Simulation summary

AM05 predicts that YNi<sub>2</sub>Ga (R-3m) has an electronic density of states near the Fermi level (within about 0.2 eV) of 0.617 states/eV per atom and a mean Fermi speed of 4.768 10⁵ m/s.